gas-phase ion-pair formation e⁻ + Mn(MeCp)(CO) → Mn(CO)⁺ + MeCp⁻ + e⁻ | r2SCAN-D4//ωB97X-D3(BJ) (remark: not checked against measurements) | thermochemical onset at 0 K 8.74 eV
gaseous ZnCl2, name: zinc dichloride | ωB97M-V//ωB97X-D3(BJ) | Cl 3p character of the vertically ionized orbital 97 % | hole-orbital RMS radius (vertical ionisation) 2.3 Å
boron-doped TiO$_{2}$ anatase with interstitial hydrogen (1 B in place of Ti and 1 H_int in 8 formula units), stress-free P1 cell, most stable atomic arrangement found, axes from the ideal anatase lattice (a ≤ b), evaluated for a single domain at 0 K with strain clamped | PBEsol (remark: the same calculation in r2SCAN+rVV10 missed its lab check; the cell is polar, so this may be a frozen ferroelectric's response) | smallest principal value of the zero-frequency dielectric tensor 20.7 | intermediate principal static dielectric constant 50.0 | highest principal value of the static permittivity tensor 58.8
amorphous In-Ga-Zn-O (In:Ga:Zn = 1:3:2), Ga atom (neighbours O at 1.81, 1.82 and 1.87 Å; H at 1.65 Å; nearest metal Ga at 2.81 Å; 1.65 Å from the defect) at an O vacancy holding one H (charge +1; as H on metal; the missing O was bonded to 3 Ga; nearest metals Ga at 1.7 Å, Ga at 2.0 Å, Ga at 2.2 Å, Ga at 3.5 Å and Ga at 3.5 Å) | r2SCAN ΔSCF (remark: not checked against measurements; a learned potential made the glass; without the cell's charged background, about 0.2 eV higher per unit of positive charge) | ΔE$_{B}$(Ga 2p) with respect to the pristine-film Ga average 0.23 eV
O vacancy in a TiN(111)/monoclinic HfO$_{2}$(001)/TiN(111) stack, site in the monoclinic-phase HfO$_{2}$ film with 3 Hf bonds, 4.7 Å from the electrode's outermost plane at interface 2, 6.3×10¹³ cm⁻² | LAK (remark: one site in one model; not checked against measurements) | E$_{form}$ (E$_{F}$ = electrode Fermi level, μ referenced to molecular O$_{2}$) 6.47 eV | scavenging energy to move this site's O into the electrode (negative if favourable), on an inner site of the electrode's N, which is pushed towards the interface or into it 6.59 eV | O scavenging energy, site to pre-existing electrode N vacancy (negative if favorable) 1.77 eV | E(O moved to nearer interface) − E(O at this site) 0.91 eV
F_i in a-InGaZnO$_{4}$ (quench rate 270 K/ps), fluoride bridging three In atoms when the charge is -1, In–F bonds 2.15 Å, 2.16 Å and 2.55 Å long, E$_{F}$ at the conduction band bottom, F chemical potential taken from ½F$_{2}$ | DD-PBE0 (remark: a learned potential made the glass; not checked against measurements; one site in one model) | formation energy in charge state -1 -3.99 eV
(0001) surface of β-Si$_{3}$N$_{4}$ terminated by NH$_{2}$ (6.0 nm⁻²) and NH (6.0 nm⁻²), etch step (*N)2(*NH)Si(OH) + HF(g) → (*N)(*NH)SiF(OH) + *NH (HF breaking the Si-N back bond (to *N)), simulation cell of 1.50 nm² | transition-state theory on RPBE//r2SCAN+rVV10 (remark: r2SCAN+rVV10 missed its lab check on barriers; a higher saddle may lie on the way) | log10 of the forward rate per vacant site (s⁻¹) from the gas at a reactant partial pressure of 1 Torr and 250 °C -16.4 | log10 of the forward rate per vacant site (s⁻¹) from the gas at a reactant partial pressure of 1 Torr and 600 °C -8.9 | log10 k (k in s⁻¹, reaction from the adsorbed state, 25 °C) -26.8 | log10 k (k in s⁻¹, reaction from the adsorbed state, 250 °C) -10.0 | log10 k (k in s⁻¹, reaction from the adsorbed state, 600 °C) -1.0
reaction intermediate of IrF$_{6}$ + BCl$_{3}$ → IrClF$_{5}$ + BCl$_{2}$F (ligand exchange, gas phase), quartet, whose only reacting bonds are the old Ir-F and the new B-F | r2SCAN-D4//ωB97X-D3(BJ) (remark: not checked against measurements; strong spin-orbit coupling is left out) | 298 K enthalpy referenced to the isolated reactants 83.0 kJ mol⁻¹
HfO$_{2}$, tetragonal, S.G. P42/nmc, 6.25% of cation sites occupied by Si, epitaxial constraint: polar phase (111), biaxial strain 0%, orientation of lowest energy for this phase, 1 SQS, Hf$_{30}$Si$_{2}$O$_{64}$ | r2SCAN+rVV10 (remark: the tetragonal cell is distorted, and is tetragonal only on average) | V per cation 33.28 Å³ | (σ$_{xx}$ + σ$_{yy}$)/2 with z along the plane normal, tensile positive 3.2 GPa
monoclinic gallium(III) oxide, Mg atom occupying a Ga lattice site, 6-fold O-coordinated Ga site, mean distance 2.00 Å, total magnetic moment 2 μB for q = +1 and 1 μB for q = 0, metastable configuration for q = 0 | DD-r2SCAN | mass-weighted lattice relaxation ΔQ between the +1 and 0 charge states 2.75 amu^½ Å | maximum ionic displacement between the +1 and 0 charge states 0.21 Å
amorphous SiO$_{2}$ with 4.1 OH per 100 Å² of surface, reaction O-[C3H9Si]* + AlMe3 → O-AlMe2* + [C3H9Si]Me (AlMe3 = trimethylaluminium) at a full inhibitor layer of (dimethylamino)trimethylsilane (bound by SiMe3(NMe2) + H* → SiC3H9* + C2H7N; 2.8 per nm²), A = 1.45 nm² per cell | r2SCAN+rVV10 (remark: one patch of a glass that a learned potential made; the slab has a lower form) | interatomic distance between the reacting silicon and carbon atoms at the transition state 2.51 Å | interatomic distance between the reacting aluminum and oxygen atoms at the transition state 1.91 Å | interatomic distance between the reacting silicon and oxygen atoms at the transition state 2.01 Å | interatomic distance between the reacting aluminum and carbon atoms at the transition state 2.05 Å
surface reaction Zn(C$_{2}$H$_{5}$)(ads) + IrF$_{6}$(ads) → Zn(C$_{2}$H$_{5}$)F(ads) + IrF$_{5}$(ads) on Ir(111) | harmonic transition-state theory on r2SCAN+rVV10//rev-vdW-DF2 (remark: the same calculation in rev-vdW-DF2 missed its lab check on barriers; a lower minimum lies just before the saddle) | log10(k$_{f}$/s⁻¹) at 200 °C, per site at unit coverages 6.5 | log10(k$_{f}$/s⁻¹) at 300 °C, per site at unit coverages 7.7 | log10(k$_{f}$/s⁻¹) at 400 °C, per site at unit coverages 8.5
amorphous gallium zinc oxide (1:2 Ga:Zn) with one O replaced by N, parent site O, CN = 3: Ga (1.82 Å), Zn (1.92 Å), Zn (1.99 Å) | HSE06 (relaxed in HSE06) (remark: a learned potential made the glass; not checked against measurements, and a related check on crystals missed; one site in one model) | correlation energy U 1.03 eV
clean AlN(10$\bar{1}$0) surface, surface Al atom (bonded to 3 N, and to O of the adsorbate; level with the adsorbate-free surface's top heavy atom; one of 2 alike) beside reacted HCOOH (split into CHO2 (on Al) and H (on N)), adsorbate coverage of 1.08 per nm² | r2SCAN ΔSCF on r2SCAN+rVV10 geometries (remark: its lab check passed, but had no case like this; its calibration, in a metal, may not carry over; other products may be lower) | aluminum 2p3/2 ionisation energy referred to the adsorbate-free surface's vacuum level after calibration against a single measured line 77.95 eV
the second transition state in the aqueous oxidation of the Ga-Sb bond of Ga(OH)2(H2O)-SbH2 (a cluster model of GaSb) by H2O2, 3 further explicit waters, etchant at 1 mol/L, multistep oxidation; at this point: Ga-O forms, Sb-O forms, Ga-Sb breaks and O-O breaks | B3LYP-D4/C-PCM | internuclear distance of the scissile Ga–Sb bond to the leaving group 2.717 Å | unsigned wavenumber of the imaginary mode 535 cm-1 | bond-forming Ga–O distance 3.140 Å | angle θ between the incipient bond and the bond to the leaving group (LG) 103 °
SnO$_{2}$ (space group P42/mnm) with 2.08% of the Sn atoms replaced by Nb (5.7×10²⁰ cm⁻³), neutral dopants in a periodic supercell, undoped r2SCAN lattice parameters, without SOC | TASK on r2SCAN geometries (remark: the same calculation in HSE06 missed its lab check; dopant states pin the Fermi level, so the carrier count is an estimate) | computed ΔE$_{g}$ on doping (host-like band edges) 0.063 eV